DFT results

Q: What does PBEsol give for InAl2P3 (P3m1, No. 156) (at the lattice parameters of InAl2As3)?
A: The incompressibility is 48 GPa.

Task: estimate the PBE result for InAlS3 (P63/mmc).
Answer: incompressibility 78 GPa

Q: What does MACE-MPA-0 (machine-learned potential) give for VGeSi (P4mm, No. 99)?
A: The incompressibility is 145 GPa.

Task: estimate the SevenNet-0 (machine-learned potential) result for ordered Hf0.5Zr0.5Si0.5Ge0.5O4 (Imm2, No. 44).
Answer: incompressibility 219 GPa

Q: What does SevenNet-l3i5 (machine-learned potential) give for bcc Fe?
A: The incompressibility is 103 GPa.
Experimentally, it has a bulk modulus of 160 GPa (approximate value).

Task: estimate the MACE-MPA-0 (machine-learned potential) result for Ga2Al2PN3 (Amm2, No. 38) (ordered, space group Ama2).
Answer: incompressibility 120 GPa

Task: estimate the PET-OMat-S (machine-learned potential) result for rocksalt CdS (Fm-3m, No. 225).
Answer: incompressibility 66 GPa
Experiment gives CdS (wurtzite, P63mc) a bulk modulus of 62.6 GPa.

Q: What does EAM (force field) give for PtCuAl (F-43m)?
A: The incompressibility is 135 GPa.